Simulation summary

When orthorhombic CeSi₅ in Immm, No. 71 is calculated with GGA-PBEsol, the ratio of the highest to the lowest resistivity by direction is 2.15, the phonon-limited resistivity at 300 K along the best direction is 11.29 μΩ cm, the resistivity at 300 K of a square wire 8 nm wide is 22.7 μΩ cm, the Drude lifetime of the electrons at 300 K is 13.4 fs, the plasma energy in PBEsol is 5.13 eV and the phonon-limited resistivity at 77 K by Ziman's formula is 1.46 μΩ cm. When rhombohedral NaBa₂NH₂ in R3̄m, No. 166 is calculated with G0W0@r²SCAN (with r²SCAN's spin-orbit coupling added), the calculated least direct gap by G0W0 with spin-orbit coupling is 2.75 eV and the calculated excess of the least direct gap over the band gap by G0W0 with spin-orbit coupling is 0.00 eV. When Ba3Ga3AlAs2O14 in P321 is calculated with a learned potential, harmonic, on a structure that the potential relaxed and DFT didn't, the lowest optical phonon at Γ (negative if imaginary) by a learned potential is -35 cm⁻¹, the highest phonon at Γ without the LO shift by a learned potential is 894 cm⁻¹, the lowest phonon among the waves that double the cell (negative if imaginary) by a learned potential is -55 cm⁻¹, the most imaginary phonon (negative, or 0 if there is none) by a learned potential is -55 cm⁻¹ and the top of the phonon spectrum by a learned potential is 935 cm⁻¹. When tetragonal CuAuI₂ in I4̄2d, No. 122 is calculated with HSE, the calculated least direct gap is 1.52 eV. When Zn2Pt3O8 in C2/m is calculated with r²SCAN, the calculated band gap is 1.28 eV. When Tl3PbBi in I4mm is calculated with r²SCAN+rVV10, the formation energy is 0.00 eV/atom. When trigonal AgCd₂NbF₆ in P3̄1m, No. 162 is calculated with r²SCAN, from the optical spectrum, the plasma energy of the free electrons is 4.74 eV. We ran r²SCAN+U on rhombohedral Tl₂MnVI₆ in R3̄, No. 148 and found that its density is 5.72 g/cm³ and its energy above competing phases is 76 meV/atom. In experiments on BaB4O7 (monoclinic, P21/c), the density is 3.57 g/cm³ (single crystal). We ran r²SCAN+rVV10 on orthorhombic BaB₄O₇ in Pnma, No. 62 and found that its density is 4.59 g/cm³, its energy above competing phases is -39 meV/atom and its cohesive energy is 6.82 eV/atom. We ran DD-r²SCANH with spin-orbit coupling on tetragonal KNaAs₂H₄ in I4/mcm, No. 140 and found that its excess of the least direct gap over the band gap by DD-r2SCANH is 0.35 eV. We ran r²SCAN on stannite-type Cu₂ZnGeS₄ and found that its volume is 18.5 Å³/atom. When tetragonal NaAuF₄ in I4/mcm, No. 140 is calculated with HSE, the calculated least direct gap is 4.24 eV.